First-principles data

When a substitutional Fe atom (Fe_Si) in Si (silicon) (charge -1, 1 unpaired electron, no free-carrier scattering, 1e20 defects/cm³) is calculated with HSE06 (partly with r2SCAN force constants) + T-matrix and Boltzmann transport (remark: the same calculation in r2SCAN missed its lab check on dopants that give free carriers; leaves out scattering by the defect's spin or reorientation; rough, as its electronic state depends on the k-points), the average inverse phonon lifetime due to defects at 1 THz is 7.1 ns⁻¹, the average inverse phonon lifetime due to defects at 1.5 THz is 150 ns⁻¹, the average inverse phonon lifetime due to defects at 2 THz is 610 ns⁻¹, the average inverse phonon lifetime due to defects at 3 THz is 140 ns⁻¹, the average inverse phonon lifetime due to defects at 4 THz is 160 ns⁻¹ and the average inverse phonon lifetime due to defects at 6 THz is 120 ns⁻¹.
We ran HSE06 on r2SCAN geometries on an O atom (neighbours Zn at 2.05 Å (which has 4 O), In at 2.14 Å (5 O), In at 2.17 Å (6 O), In at 2.43 Å (5 O); 2.58 Å from the defect) at an O vacancy (charge +1; the missing O was bonded to 1 In, 1 Ga and 1 Zn; nearest metals In at 1.9 Å, Zn at 2.1 Å, Ga at 2.3 Å, In at 3.0 Å and In at 3.4 Å) in amorphous InGaZnO₄ (remark: not checked against measurements; a learned potential made the glass; it may ionize in a larger cell; this form is never the stable one in HSE06) and found that its isotropic ¹⁷O hyperfine constant a_iso is -59.6 MHz, its ¹⁷O hyperfine coupling Axx (smallest-magnitude principal value) is -49.3 MHz, its ¹⁷O HFC tensor principal value of intermediate magnitude is -49.9 MHz and its ¹⁷O hyperfine coupling Azz (largest-magnitude principal value) is -79.7 MHz.
When the gas-phase dissociation TaCl5(AsH3)⁺ (in loosely held pieces) → TaCl5⁺ + AsH3 is calculated with ωB97M-V//ωB97X-D3(BJ) (remark: not checked against measurements; DFT may falsely share the charge between the ion's pieces), the dissociation energy D_0 is 1.49 eV.
We ran DFT (PBEsol) on the band of the bend of OH bonded to Si (mixed with the motion of the slab's own bonds; Si-O stretch of OH bonded to Si; 2 modes per cell) at the reacting site before the step O-H* + Hf(MeCp)2Me(OMe) → O-Hf(MeCp)2(OMe)* + CH4 on hydroxylated α-cristobalite SiO₂(101) (single silanols, 4.9 OH/nm²) (1.6 nm² cell) (remark: such values missed their lab check in r2SCAN+rVV10) and found that its ω_harm (intensity-weighted mean) is 991 1/cm.
When slip along [001] on the (110) plane of W (tungsten) (Im-3m) is calculated with DFT (r2SCAN) (remark: not checked against measurements), the unstable SFE with out-of-plane relaxation only is 3638 mJ/m², the fraction of the full slip at which the generalized stacking fault energy peaks, relaxed only along the normal is 0.5 and the maximum restoring stress, relaxation along the plane normal only is 35.52 GPa.
We ran r2SCAN+rVV10 on Ta on W's site beside a vacancy of Se in free-standing monolayer 2H-WSe2 (remark: a lower bound, as the guest's own compounds aren't counted; not checked against measurements) and found that its ΔEf, neutral charge state, W-rich, Ta supplied by bcc Ta is 1.26 eV and its ΔEf, neutral charge state, Se-rich, Ta supplied by bcc Ta is 0.45 eV.
We ran r2SCAN + T-matrix and Boltzmann transport on Si on Ga's site in beta-Ga2O3 (C2/m) (tetrahedral Ga site, charge +1, no free-carrier scattering, averaged over directions) (remark: this method missed its lab check on dopants that give free carriers; the defect's scattering is probably a little low) and found that its defect concentration for a 10% reduction in lattice thermal conductivity at room temperature is 8.2e+19 cm^-3.
When the gas-phase protolysis CuCl + HI → CuI + HCl is calculated with ωB97X-D3(BJ), the d(Cu-Cl) for the reacting bond of reactant 1 is 2.08 Å, the BO_Mayer(Cu–Cl) of the reacting bond in reactant 1 is 0.94, the Hirshfeld charge of Cu in the first reactant is 0.42 e, the H–I interatomic distance for the bond undergoing reaction in the second reactant is 1.61 Å and the second-reactant Mayer bond order for the H–I bond that undergoes reaction is 0.99.
We ran r2SCAN+rVV10//rev-vdW-DF2 on the elementary step CH₃C(C)C(CH₃)O* + O* → CH₃C(C)C(CH₂)O* + OH* on Ru(0001) (remark: the same calculation in rev-vdW-DF2 missed its lab check; the barrier may be too low, as DFT didn't follow the whole path) and found that its activation energy Ea (reference: reactants adsorbed separately) is 1.33 eV.
We ran ωB97M-V//ωB97X-D3(BJ) on the electron-attachment-induced fragmentation of vapor-phase RhClBr into RhBr⁻ and neutral Cl (remark: not checked against measurements) and found that its thermochemical threshold at 0 K is 1.39 eV.
We ran RPBE + dilute-defect thermodynamics with r2SCAN vibrations on a Nb interstitial (Nbᵢ) in NbSi₂ (niobium disilicide) (P6₂22) (Nb-Si dumbbell on Si's site, oriented about ⟨2-12⟩) (remark: not checked against measurements) and found that its log10 of the equilibrium defect site fraction (per lattice site) at 400 °C, on-stoichiometry is -39.5, its log10 ceq (per lattice site) at 400 °C, Nb-rich by 0.2 at.% is -26.3 and its log10 ceq (per lattice site) at 400 °C, Si-rich by 0.2 at.% is -52.0.
When interstitial hydrogen within the layer of free-standing single-layer 2H-WS₂ is calculated with rev-vdW-DF2, the stable charge state at midgap Fermi level is 1 e.
We ran HSE06-D3(BJ)//r2SCAN+rVV10 on Cu2O(100) with 5.6 bridging OH per nm² (a model of copper's native oxide) (1.43 nm² cell) and found that its E_HOMO − E_vac of the slab is -4.89 eV and its E_CBM − E_vac of the slab is -2.50 eV.
When the attack of OH⁻ on Si(OH)₂F-CH₂SiH₃ (a cluster representing SiC or SiCO) with Si–C cleavage in water (3 further explicit waters, etchant at 1 mol/L, associative path) is calculated with ωB97M-V/C-PCM//B3LYP-D4 (remark: this method missed its lab check; the change with temperature is unreliable), the base-10 logarithm of the per-bond Eyring rate in s⁻¹ at 80 °C and an etchant concentration of 1 mol L⁻¹ is -3.4.
We ran r2SCAN+rVV10//rev-vdW-DF2 on the reaction CH3CH(CH3)NC(CH3)NC(CH3)CH3* → CH3CH(CH3)NC(CH3)NC(CH2)CH3* + H* on Cu(111) (remark: not checked against measurements) and found that its surface reaction energy ΔE, each adsorbate in its own cell is -0.32 eV.
When the MoSe₂/MoSe₂/WSe₂ trilayer (bottom to top) with AbA BaB AbA stacking (sites lettered from the bottom, anions in capitals, strained to a common lattice) is calculated with r2SCAN+rVV10 (remark: not checked against measurements), the calculated energy gap is 1.20 eV.